Calculated properties

Calculations on wurtzite Al0.75Sc0.25N with B on 8.33% of the cation sites ((0001) film at -2% biaxial strain, one quasi-random Al32Sc12B4N48 cell) with DFT-PBEsol (remark: the same calculation in r2SCAN+rVV10 missed its lab check) yield an electromechanical coupling kt² of 10.3 %.
Calculations on wurtzite Al0.67Sc0.33N with La on 4.17% of the cation sites (stress-free, one quasi-random Al30Sc16La2N48 cell) with DFT-PBEsol (remark: the same calculation in r2SCAN+rVV10 missed its lab check) yield an electromechanical coupling kt² of 21.7 %.
With DFT (LDA), we obtain for wurtzite Al0.67Sc0.33N with B on 8.33% of the cation sites ((0001) film at -3% biaxial strain, one quasi-random Al28Sc16B4N48 cell) (remark: the same calculation in r2SCAN+rVV10 missed its lab check) an electromechanical coupling kt² of 6.6 %.
Calculations on hexagonal wurtzite Al₀.₆₇Sc₀.₃₃N with a cation-site Ca fraction of 4.17% and an anion-site O fraction of 4.17% (0 GPa, Al₃₀Sc₁₆Ca₂N₄₆O₂ quasirandom supercell, single configuration) with DFT-HSE06 (remark: the same calculation in r2SCAN+rVV10 missed its lab check) yield an electromechanical coupling kt² of 27.1 %.